DFT results

At the r²SCAN level, YMgIn (P-62m) (r2SCAN structure) shows a specific Sharvin conductance, (0001) plane of 0.124 ×10¹⁵ S/m², a specific Sharvin conductance, (101̄0) plane of 0.0634 ×10¹⁵ S/m², a specific Sharvin conductance, (112̄0) plane of 0.0618 ×10¹⁵ S/m² and a specific Sharvin conductance, (101̄1) plane of 0.109 ×10¹⁵ S/m². At the r²SCAN + spin-orbit coupling level, SrAg₂Ge₂ (#139) (remark: not checked against measurements) shows a specific Sharvin conductance, (001) plane of 0.547 ×10¹⁵ S/m², a specific Sharvin conductance, (100) plane of 0.425 ×10¹⁵ S/m², a specific Sharvin conductance, (110) plane of 0.429 ×10¹⁵ S/m², a specific Sharvin conductance, (101) plane of 0.446 ×10¹⁵ S/m², a specific Sharvin conductance, (111) plane of 0.436 ×10¹⁵ S/m² and a ⟨G/A⟩ in the ballistic limit, averaged over all plane normals of 0.470 ×10¹⁵ S/m². At the LAK level, NbCoSi (#62) (r²SCAN geometry, b < a < c setting) shows a specific Sharvin conductance, (111) plane of 0.184 ×10¹⁵ S/m². According to LAK, ZrRuP (#62) (r²SCAN geometry, b < a < c setting) has a specific Sharvin conductance, (111) plane of 0.419 ×10¹⁵ S/m². According to GGA-PBEsol, YNi2Al3 (P6/mmm) (r2SCAN structure) has a specific Sharvin conductance, (0001) plane of 0.463 ×10¹⁵ S/m², a specific Sharvin conductance, (101̄0) plane of 0.391 ×10¹⁵ S/m², a specific Sharvin conductance, (112̄0) plane of 0.389 ×10¹⁵ S/m² and a specific Sharvin conductance, (101̄1) plane of 0.472 ×10¹⁵ S/m². According to r²SCAN + spin-orbit coupling, Ir₃Sn₇ (#229) (r²SCAN geometry) has a specific Sharvin conductance, (001) plane of 0.0807 ×10¹⁵ S/m², a specific Sharvin conductance, (110) plane of 0.0769 ×10¹⁵ S/m² and a specific Sharvin conductance, (111) plane of 0.0776 ×10¹⁵ S/m². According to HSE, NbNiB₂ (#62) (r²SCAN geometry, b < a < c setting) has a specific Sharvin conductance, (111) plane of 0.333 ×10¹⁵ S/m². According to r²SCAN, NiAs-type PtSb (#194) (r²SCAN geometry) has a specific Sharvin conductance, (0001) plane of 0.722 ×10¹⁵ S/m², a specific Sharvin conductance, (101̄0) plane of 0.697 ×10¹⁵ S/m², a specific Sharvin conductance, (112̄0) plane of 0.707 ×10¹⁵ S/m² and a specific Sharvin conductance, (101̄1) plane of 0.694 ×10¹⁵ S/m². According to LAK, NiB (Cmcm) (remark: not checked against measurements) has a specific Sharvin conductance, (001) plane of 0.839 ×10¹⁵ S/m², a specific Sharvin conductance, (100) plane of 0.585 ×10¹⁵ S/m², a specific Sharvin conductance, (010) plane of 0.693 ×10¹⁵ S/m², a specific Sharvin conductance, (110) plane of 0.602 ×10¹⁵ S/m², a specific Sharvin conductance, (101) plane of 0.674 ×10¹⁵ S/m² and a specific Sharvin conductance, (011) plane of 0.788 ×10¹⁵ S/m². According to HSE, La₂B₃Br (#187) (r²SCAN geometry) has a specific Sharvin conductance, (0001) plane of 0.144 ×10¹⁵ S/m², a specific Sharvin conductance, (101̄0) plane of 0.161 ×10¹⁵ S/m², a specific Sharvin conductance, (112̄0) plane of 0.160 ×10¹⁵ S/m² and a specific Sharvin conductance, (101̄1) plane of 0.165 ×10¹⁵ S/m². According to r²SCAN + spin-orbit coupling, TiAl3-type HfGa₃ (r²SCAN geometry) has a specific Sharvin conductance, (001) plane of 0.462 ×10¹⁵ S/m², a specific Sharvin conductance, (100) plane of 0.522 ×10¹⁵ S/m², a specific Sharvin conductance, (110) plane of 0.476 ×10¹⁵ S/m², a specific Sharvin conductance, (101) plane of 0.521 ×10¹⁵ S/m² and a specific Sharvin conductance, (111) plane of 0.480 ×10¹⁵ S/m². At the r²SCAN + spin-orbit coupling level, Y3Pt2Ga9 (Immm) (r2SCAN structure, axes a < b < c) shows a specific Sharvin conductance, (001) plane of 0.243 ×10¹⁵ S/m², a specific Sharvin conductance, (100) plane of 0.426 ×10¹⁵ S/m², a specific Sharvin conductance, (010) plane of 0.371 ×10¹⁵ S/m², a specific Sharvin conductance, (110) plane of 0.421 ×10¹⁵ S/m², a specific Sharvin conductance, (101) plane of 0.410 ×10¹⁵ S/m² and a specific Sharvin conductance, (011) plane of 0.345 ×10¹⁵ S/m². At the GGA-PBEsol level, LaNiP (#194) (r²SCAN geometry) shows a specific Sharvin conductance, (0001) plane of 0.156 ×10¹⁵ S/m², a specific Sharvin conductance, (101̄0) plane of 0.349 ×10¹⁵ S/m², a specific Sharvin conductance, (112̄0) plane of 0.352 ×10¹⁵ S/m² and a specific Sharvin conductance, (101̄1) plane of 0.344 ×10¹⁵ S/m². According to LAK, Al₂NiSc (#63) (r2SCAN-optimized geometry with lattice parameters a < c < b) has a specific Sharvin conductance, (111) plane of 0.521 ×10¹⁵ S/m². At the r²SCAN level, YNi₃Ga₂ (#191) (r²SCAN geometry) shows a specific Sharvin conductance, (0001) plane of 0.839 ×10¹⁵ S/m², a specific Sharvin conductance, (101̄0) plane of 0.261 ×10¹⁵ S/m², a specific Sharvin conductance, (112̄0) plane of 0.257 ×10¹⁵ S/m² and a specific Sharvin conductance, (101̄1) plane of 0.759 ×10¹⁵ S/m². According to r²SCAN, Lu5Ge3 (P63/mcm) (r2SCAN structure) has a specific Sharvin conductance, (0001) plane of 0.227 ×10¹⁵ S/m², a specific Sharvin conductance, (101̄0) plane of 0.178 ×10¹⁵ S/m², a specific Sharvin conductance, (112̄0) plane of 0.180 ×10¹⁵ S/m² and a specific Sharvin conductance, (101̄1) plane of 0.214 ×10¹⁵ S/m².